At the rev-vdW-DF2//r2SCAN+rVV10 level, the reaction O-In(NMe2)2* + H2O → O-In(NMe2)(OH)* + HNMe2 (co-reactant's ligand exchange; following O-H* + In(NMe2)3 → O-In(NMe2)2* + HNMe2; the grafted In is bonded to one O and one OH of the surface) on hydroxylated α-cristobalite SiO2(101) (single silanols, 4.9 OH/nm²) (in-plane supercell area of 1.63 nm²) (remark: r2SCAN+rVV10 missed its lab check on barriers; a barrierless path may exist; a lower path may exist; the starting surface has a lower form) shows an E_a (from the adsorbed state) of 0.23 eV, a saddle-point energy relative to the reactant asymptote of -0.52 eV, a reverse barrier from the adsorbed products of 0.38 eV and an overall ΔE‡ including the desorption step (greatest rise from any state to any that follows it) of 0.77 eV.